Calculated properties

[r2SCAN+rVV10] clean Al(111) surface after uptake of 7.3 Br atoms/nm², A = 0.83 nm² per surface cell (remark: a rebuilt layer, which a real surface needn't reach; this method missed its lab check on level shifts): φ = 5.69 eV, shift in work function (ΔΦ) caused by the surface modification = 1.50 eV
[r2SCAN+rVV10] individual Re atom on free-standing graphene with a pore-6 defect (six atoms of one ring removed) and 6 O substitutionals on the rim sites, adsorption geometry, 66-atom sheet under periodic boundary conditions: work function on the side with the atom = 3.99 eV
[rev-vdW-DF2] CHC adsorbed on Si/Ti-terminated Ti5Si3(0001), lateral cell area: 1.44 nm²: work function at an adsorbate density of 4.2 nm⁻² = 4.27 eV, mean Bader charge per adsorbate at 4.2 per nm² = -2.11 e
[rev-vdW-DF2] an adlayer of CH3C on Rh(111), 1.01 nm² cell: work function at an adsorbate density of 6.0 nm⁻² = 3.76 eV, mean Bader charge per adsorbate at 6.0 per nm² = -0.23 e, work function at an adsorbate density of 7.0 nm⁻² = 3.63 eV, mean Bader charge per adsorbate at 7.0 per nm² = -0.24 e, work function at an adsorbate density of 7.9 nm⁻² = 3.47 eV, mean Bader charge per adsorbate at 7.9 per nm² = -0.24 e
[r2SCAN+rVV10] pseudomorphic Ta on single-layer MoS2, 1-monolayer film: work function (WF) = 4.74 eV, closest film–substrate contact to S, first film layer = 2.38 Å, QTAIM (Bader) charge per atom of the first layer = 0.78 e, surface-layer spin moment per atom, magnitude, from Hirshfeld analysis = 0.00 μB, d-band center (εd) of the topmost layer relative to EF = 0.62 eV
[rev-vdW-DF2] adlayer of RuCp on Ru(10-11), lateral cell area: 0.93 nm²: work function at an adsorbate density of 1.1 nm⁻² = 4.41 eV, mean Bader charge per adsorbate at 1.1 per nm² = 0.10 e, work function at an adsorbate density of 2.2 nm⁻² = 4.18 eV, mean Bader charge per adsorbate at 2.2 per nm² = 0.02 e, work function at an adsorbate density of 3.2 nm⁻² = 4.12 eV, mean Bader charge per adsorbate at 3.2 per nm² = -0.02 e
[r²SCAN] RuAl (Pm-3m), free-standing 2.95 nm thick (110) film, 14 atomic layers (remark: this method missed its lab check on elements' work functions; magnetic here, unlike the bulk, perhaps spuriously): WF = 4.81 eV
[r2SCAN+rVV10] V grown pseudomorphically on Ir(110), 3 atomic layers thick: work function (WF) = 3.96 eV, closest film–substrate contact to Ir, first film layer = 2.52 Å, QTAIM (Bader) charge per atom of the first layer = 0.79 e, surface-layer spin moment per atom, magnitude, from Hirshfeld analysis = 1.85 μB, d-band center (εd) of the topmost layer relative to EF = 0.80 eV
[rev-vdW-DF2] adlayer of TiCp on Si-terminated TiSi(210) (axes b < c < a), lateral cell area: 1.95 nm²: work function at an adsorbate density of 3.6 nm⁻² = 3.57 eV, mean Bader charge per adsorbate at 3.6 per nm² = 0.40 e
[rev-vdW-DF2] atomic F adlayer on Ni/Si-terminated NiSi(111), lateral cell area: 1.16 nm²: work function at an adsorbate density of 0.9 nm⁻² = 5.10 eV, mean Bader charge per adsorbate at 0.9 per nm² = -0.86 e, work function at an adsorbate density of 2.6 nm⁻² = 5.47 eV, mean Bader charge per adsorbate at 2.6 per nm² = -0.86 e, work function at an adsorbate density of 5.2 nm⁻² = 6.00 eV, mean Bader charge per adsorbate at 5.2 per nm² = -0.86 e
[r²SCAN] tantalum (Ta) (Im-3m), substrate-free layer, 0.7 nm thick, parallel to the (110) plane, 3-atomic-layer slab, ordered O adsorption on the top side at a coverage of 6.5 × 10¹⁴ atoms/cm² (remark: this method missed its lab check on elements' work functions): mean work function φ (upper and lower surfaces) = 4.81 eV
[r2SCAN+rVV10] bare NiAl(110) following bromine adsorption, 4.3 × 10¹⁴ cm⁻² Br added, A = 0.92 nm² per surface cell (remark: this method missed its lab check on level shifts): φ = 4.39 eV, shift in work function (ΔΦ) caused by the surface modification = -0.49 eV
[RPBE//r2SCAN+rVV10] initially bare CoSi2(111), ending in a Si-Co-Si trilayer, after adsorbing 24.6 F per nm², A = 1.10 nm² per surface cell (remark: a rebuilt layer, which a real surface needn't reach): φ = 6.74 eV, shift in work function (ΔΦ) caused by the surface modification = 1.69 eV
[RPBE on rescaled r2SCAN geometries] tungsten carbide (WC) (P-6m2), unsupported nanowire of diameter 1.21 nm with its axis along [2-1-10], made, W16C16 per period, 32 atoms in total (remark: this method missed its lab check on elements' work functions): WF = 4.55 eV
[r2SCAN+rVV10] pseudomorphic Al on Pt(111), 1 monolayer (remark: the slab's magnetism may be an artefact): work function (WF) = 4.69 eV, closest film–substrate contact to Pt, first film layer = 2.60 Å, QTAIM (Bader) charge per atom of the first layer = 1.01 e, surface-layer spin moment per atom, magnitude, from Hirshfeld analysis = 0.00 μB
[r2SCAN+rVV10] pseudomorphic Mo on Os(0001), 3 monolayers: work function (WF) = 5.17 eV, closest film–substrate contact to Os, first film layer = 2.72 Å, QTAIM (Bader) charge per atom of the first layer = 0.29 e, surface-layer spin moment per atom, magnitude, from Hirshfeld analysis = 0.00 μB, d-band center (εd) of the topmost layer relative to EF = 0.01 eV
[RPBE//r2SCAN+rVV10] clean Mo(110) surface after uptake of 14.3 Br atoms/nm², A = 0.84 nm² per surface cell (remark: a rebuilt layer, which a real surface needn't reach; r2SCAN+rVV10 missed its lab check on level shifts): φ = 5.51 eV, shift in work function (ΔΦ) caused by the surface modification = 1.13 eV
[RPBE on rescaled r2SCAN geometries] molybdenum phosphide (MoP) (P-6m2), substrate-free layer, 4.93 nm thick, parallel to the (0001) plane, 31-layer slab, Mo-terminated on both sides (remark: this method missed its lab check on elements' work functions): WF = 3.92 eV
[rev-vdW-DF2] CN adlayer on the Sc/Si-terminated ScSi(010) surface (c < a < b), lateral cell area: 1.16 nm²: work function at an adsorbate density of 5.2 nm⁻² = 5.97 eV, mean Bader charge per adsorbate at 5.2 per nm² = -0.78 e, work function at an adsorbate density of 6.9 nm⁻² = 6.42 eV, mean Bader charge per adsorbate at 6.9 per nm² = -0.77 e
[rev-vdW-DF2] AlCl adlayer on Al-terminated Al3Ti(110), lateral cell area: 1.4 nm²: work function at an adsorbate density of 0.7 nm⁻² = 4.56 eV, mean Bader charge per adsorbate at 0.7 per nm² = -0.25 e, work function at an adsorbate density of 2.9 nm⁻² = 4.89 eV, mean Bader charge per adsorbate at 2.9 per nm² = -0.25 e, work function at an adsorbate density of 5.7 nm⁻² = 4.45 eV, mean Bader charge per adsorbate at 5.7 per nm² = -0.28 e
[rev-vdW-DF2] (001) facet of θ-CuAl2, Al-terminated, with adsorbed N(CH3)2, lateral cell area: 1.46 nm²: work function at an adsorbate density of 2.7 nm⁻² = 2.87 eV, mean Bader charge per adsorbate at 2.7 per nm² = -0.95 e, work function at an adsorbate density of 3.4 nm⁻² = 2.87 eV, mean Bader charge per adsorbate at 3.4 per nm² = -0.92 e, work function at an adsorbate density of 4.1 nm⁻² = 2.90 eV, mean Bader charge per adsorbate at 4.1 per nm² = -0.91 e
[r2SCAN+rVV10] Pd grown pseudomorphically on Ta(100), 1-monolayer film: work function (WF) = 4.49 eV, closest film–substrate contact to Ta, first film layer = 2.73 Å, QTAIM (Bader) charge per atom of the first layer = -0.80 e, surface-layer spin moment per atom, magnitude, from Hirshfeld analysis = 0.00 μB, d-band center (εd) of the topmost layer relative to EF = -2.89 eV
[r2SCAN+rVV10] pseudomorphic Zn on single-layer WSe2, 3 atomic layers thick: work function (WF) = 4.44 eV, closest film–substrate contact to Se, first film layer = 2.65 Å, QTAIM (Bader) charge per atom of the first layer = 0.14 e, surface-layer spin moment per atom, magnitude, from Hirshfeld analysis = 0.00 μB
[rev-vdW-DF2] an adlayer of NH2 on Si-terminated ZrSi2(021) (axes c < a < b), 0.92 nm² cell (remark: the surface itself rearranges): work function at an adsorbate density of 14.2 nm⁻² = 2.19 eV, mean Bader charge per adsorbate at 14.2 per nm² = -0.78 e